Compound	Symmetry	Theory	Volume [Å3/atom]
Ru₂Si	Pnma, No. 62	DFT-PBEsol	12.9